binary-encounter-Bethe (BEB) theory on G0W0 levels//ωB97X-D3(BJ) gives gaseous PtF5 (name: platinum pentafluoride) (remark: not checked against measurements) a Maxwellian electron-impact ionization rate coefficient at Te = 2 eV of 3.2e-17 m³/s, a Maxwellian electron-impact ionization rate coefficient at Te = 3 eV of 5.3e-16 m³/s, a Maxwellian electron-impact ionization rate coefficient at Te = 5 eV of 5.9e-15 m³/s and a Maxwellian electron-impact ionization rate coefficient at Te = 10 eV of 4.6e-14 m³/s.